Simulation summary

Compound	Space group	Case	Theory	Remark	Substitution energy [eV]
TiCrC2	P63/mmc	Si substituting for C, 1 in 16	DFT-r2SCAN	-	2.84
PtCu<sub>3</sub>	Pm-3m, No. 221	point defect Mg<sub>Pt</sub>, 1 out of 8	PET-OMat-S (machine-learned potential)	-	0.15
Ti<sub>5</sub>Si<sub>4</sub>	P4<sub>1</sub>2<sub>1</sub>2, No. 92	point defect Ga<sub>Si</sub> (site 2 of 2), 1 out of 16	r2SCAN+D3(BJ)-ATM+SOC	doubtful: it includes the strain energy of another functional's geometry	0.81
Au<sub>2</sub>AgIn<sub>2</sub>Sn	P-4m2, No. 115	point defect Zn<sub>Au</sub>, 1 out of 8	DFT-HSE06	-	0.56
K<sub>3</sub>CrO<sub>8</sub>	I-42m, No. 121	point defect Cs<sub>K</sub> (12-fold site), 1 out of 6	DFT-HSE06	-	0.34
Y5Sb3	P63/mcm	As substituting for Sb, 1 in 12	OFR2	doubtful: it includes the strain energy of another functional's geometry	-0.25
ScCuHfS4	Imma	As substituting for S (next to 1 Cu, 1 Hf and 2 Sc), 1 in 16	MS-PBEl	doubtful: it includes the strain energy of another functional's geometry	2.58
HgGa<sub>4</sub>P<sub>4</sub>Se	Cm, No. 8	point defect As<sub>P</sub> (site 1 of 4), 1 out of 12	DFT-r2SCAN	-	0.09